crystal & space group & case & method & strain energy per atom [meV/atom] & mean in-plane stress (negative in compression) [GPa] \\
\hline
NiPtGeSi & Pm & -1% biaxial strain parallel to (010) & MACE-MPA-0 (machine-learned potential) & 1.377 & -1.527 \\